Calculated properties

Within r2SCAN+rVV10 on rescaled rev-vdW-DF2 geometries, a layer of atomic H on the Si-terminated MnP-type RhSi(011) surface (axes b < a < c, 10.1 H atoms/nm²) (remark: the same calculation in rev-vdW-DF2 missed its lab check on pure metals) is found to have an average adsorption energy per H atom with respect to ½ H2(g), negative for exothermic adsorption of -0.42 eV.